Simulation summary

1. hexagonal La$_{3}$CoAlS$_{7}$ (lanthanum cobalt aluminum sulfide) (P6$_{3}$), spin polarisation off: r2SCAN meta-GGA energy difference ΔE relative to the calculation started from ferromagnetic (FM) order 633.4 meV per Co atom
2. Ca2CoTeO6 (P21/c), no spin: r2SCAN meta-GGA energy difference ΔE relative to the calculation started from ferromagnetic (FM) order 1226 meV per Co atom
3. β-B$_{4}$CoO$_{7}$, spin polarisation off: MS-B86bl (remark: doubtful: it includes the strain energy of another functional's geometry) energy difference ΔE relative to the calculation started from ferromagnetic (FM) order 1208 meV per Co atom
4. Co6BGa2 (P-62m), spins alternating (0001) planes: DFT-LDA (remark: doubtful: it includes the strain energy of another functional's geometry) energy difference ΔE relative to the calculation started from ferromagnetic (FM) order 27.29 meV per Co atom
5. orthorhombic Al$_{6}$Co$_{8}$InSi (Fmmm), spin polarisation off: mBEEF (remark: doubtful: it includes the strain energy of another functional's geometry) energy difference ΔE relative to the calculation started from ferromagnetic (FM) order 39.50 meV per Co atom
6. rhombohedral CoAg intermetallic (R$\bar{3}$m), AFM, alternating (11$\bar{2}$0) planes: DFT-LDA (remark: doubtful: it includes the strain energy of another functional's geometry) energy difference ΔE relative to the calculation started from ferromagnetic (FM) order 146.9 meV per Co atom
7. cubic CoPt$_{7}$ intermetallic (Fm$\bar{3}$m), spin polarisation off: HSE06 hybrid DFT (remark: doubtful: it includes the strain energy of another functional's geometry) energy difference ΔE relative to the calculation started from ferromagnetic (FM) order 3220 meV per Co atom
8. tetragonal LaCoGe (lanthanum cobalt germanide) (P4/nmm), AFM, alternating (110) planes: HISS (remark: doubtful: it includes the strain energy of another functional's geometry) energy difference ΔE relative to the calculation started from ferromagnetic (FM) order -28.10 meV per Co atom
9. tetragonal WCoPt$_{2}$ intermetallic (I4/mmm), AFM, alternating (101) planes: SOGGA11 (remark: doubtful: it includes the strain energy of another functional's geometry) energy difference ΔE relative to the calculation started from ferromagnetic (FM) order -0.11 meV per Co atom
10. rhombohedral Co$_{2}$AgAl$_{4}$ intermetallic (R$\bar{3}$m), AFM, alternating (11$\bar{2}$0) planes: r2SCAN meta-GGA (remark: doubtful: it includes the strain energy of another functional's geometry) energy difference ΔE relative to the calculation started from ferromagnetic (FM) order 45.43 meV per Co atom
11. tetragonal ScHfCoZn intermetallic (P4mm), spin polarisation off: vdW-DF-cx (remark: doubtful: it includes the strain energy of another functional's geometry) energy difference ΔE relative to the calculation started from ferromagnetic (FM) order 3.38 meV per Co atom
12. La2Co2SiGeP2 (P21/m), no spin: HISS (remark: doubtful: it includes the strain energy of another functional's geometry) energy difference ΔE relative to the calculation started from ferromagnetic (FM) order 429.6 meV per Co atom
13. tetragonal HfCo$_{8}$ intermetallic (I4/mmm), spin polarisation off: TM (remark: doubtful: it includes the strain energy of another functional's geometry) energy difference ΔE relative to the calculation started from ferromagnetic (FM) order 189.6 meV per Co atom
14. rhombohedral BaC$_{2}$CoO$_{6}$ (R$\bar{3}$m), AFM, alternating (10$\bar{1}$1) planes: r2SCAN+rVV10 (remark: doubtful: it includes the strain energy of another functional's geometry) energy difference ΔE relative to the calculation started from ferromagnetic (FM) order -374.7 meV per Co atom
15. CsCl-type CoSi, AFM, alternating (110) planes: WC (remark: doubtful: it includes the strain energy of another functional's geometry) energy difference ΔE relative to the calculation started from ferromagnetic (FM) order 8.26 meV per Co atom
16. dhcp Co (P63/mmc), no spin: DFT-LDA (remark: doubtful: it includes the strain energy of another functional's geometry) energy difference ΔE relative to the calculation started from ferromagnetic (FM) order 91.19 meV per Co atom
17. trigonal Co$_{3}$AuSn$_{2}$ intermetallic (P$\bar{3}$m1), AFM, alternating (11$\bar{2}$0) planes: r2SCAN meta-GGA (remark: doubtful: it includes the strain energy of another functional's geometry) energy difference ΔE relative to the calculation started from ferromagnetic (FM) order 67.63 meV per Co atom
18. CoGaB2O6 (R-3), no spin: RPA@r2SCAN (remark: doubtful: it includes the strain energy of another functional's geometry) energy difference ΔE relative to the calculation started from ferromagnetic (FM) order -146.5 meV per Co atom
19. hexagonal Sc$_{3}$Co$_{2}$Al$_{4}$ intermetallic (P$\bar{6}$), AFM, alternating (0001) planes: DFT-LDA (remark: doubtful: it includes the strain energy of another functional's geometry) energy difference ΔE relative to the calculation started from ferromagnetic (FM) order 5.49 meV per Co atom
20. orthorhombic K$_{2}$CoTe$_{2}$ (potassium cobalt telluride) (Ibam), spin polarisation off: GGA-PBEsol energy difference ΔE relative to the calculation started from ferromagnetic (FM) order 130.7 meV per Co atom
21. cubic MgCo$_{6}$GaC$_{2}$ (magnesium cobalt gallium carbide) (Fm$\bar{3}$m), spin polarisation off: r2SCAN-L (remark: doubtful: it includes the strain energy of another functional's geometry) energy difference ΔE relative to the calculation started from ferromagnetic (FM) order 33.46 meV per Co atom